First-principles data

In2Mo3O12 (indium molybdenum oxide) (Pbcn, no. 60)
functional: DFT-r2SCAN
remark: has imaginary modes; without LO-TO splitting
maximum zone-center phonon frequency (no LO-TO splitting): 1008 cm⁻¹

Zr5TaSi4 (zirconium tantalum silicide) (P4/m, no. 83)
functional: DFT-r2SCAN
Zr RMS displacement per axis at 0 K: 0.034 angstrom
Ta RMS displacement per axis at 0 K: 0.029 angstrom
Si RMS displacement per axis at 0 K: 0.045 angstrom

AgBSe2 (I-42d)
functional: DFT-r2SCAN
average Ag vibrational frequency ωav: 76 cm⁻¹
average B vibrational frequency ωav: 506 cm⁻¹
average Se vibrational frequency ωav: 172 cm⁻¹

Sr2Re6S11 (strontium rhenium sulfide) (R-3c, no. 167)
functional: DFT-r2SCAN
ω_max: 445 cm⁻¹
centroid of the phonon DOS: 234 cm⁻¹
Debye temperature ΘD based on the mean phonon frequency ⟨ω⟩: 449 K
largest frequency gap in the phonon band structure: 46 cm⁻¹
vibrational zero-point energy: 43.5 meV atom⁻¹
specific heat at constant volume at 298 K: 0.255 J/g·K

alpha-MoSi2 (I4/mmm, no. 139)
functional: DFT-r2SCAN
relative change in cell parameter a (%) for a relative volume change of 1%: 0.36
Δc/c (%) per 1% ΔV/V: 0.28

Mg2V2O7 (magnesium vanadium oxide) (C2/m, no. 12)
functional: DFT-r2SCAN
√⟨u_a²⟩ of Mg at 298 K: 0.093 angstrom
r.m.s. amplitude of vibration of magnesium parallel to the b axis at 298 K: 0.083 angstrom
root mean square atomic displacement (Mg, ∥ c, 298 K): 0.095 angstrom
√⟨u_a²⟩ of V at 298 K: 0.123 angstrom
r.m.s. amplitude of vibration of vanadium parallel to the b axis at 298 K: 0.079 angstrom
root mean square atomic displacement (V, ∥ c, 298 K): 0.083 angstrom

AgTa3O8 (silver tantalum oxide) (Ibam, no. 72), for T = 600 K
functional: DFT-r2SCAN
phonon frequency below which 50% of the heat is carried: 127 cm⁻¹
phonon frequency below which 90% of the heat is carried: 704 cm⁻¹

MgTe (magnesium telluride) (Pmmn, no. 59), for T = 300 K
functional: r²SCAN+rVV10
cubic anharmonic force as a percentage of the harmonic force at classical thermal displacements: 23
100 × τ_4ph⁻¹/τ_total⁻¹ for heat-carrying modes: 24
percentage of lattice thermal conductivity from wave-like tunnelling: 4

V2O5 (Fdd2)
functional: DFT-r2SCAN
ω_max: 1105 cm⁻¹
ωLO,max at Γ: 1105 cm⁻¹

Li3TbBi2 intermetallic (P-3m1, no. 164), hole transport
functional: DFT-HSE06
Seebeck coefficient (1e+18 cm⁻³ doping, 600 K): 9 μV K⁻¹
Seebeck coefficient (1e+19 cm⁻³ doping, 600 K): 41 μV K⁻¹
Seebeck coefficient (1e+20 cm⁻³ doping, 600 K): 78 μV K⁻¹

sillimanite (Al2O5Si), for T = 300 K
functional: DFT-r2SCAN
phonon frequency below which 50% of the heat is carried: 109 cm⁻¹
phonon frequency below which 90% of the heat is carried: 331 cm⁻¹

YAuAl3 intermetallic (I4mm, no. 107)
functional: PBEsol + spin-orbit coupling
median phonon energy weighted by contribution to the resistivity at 77 K: 10 meV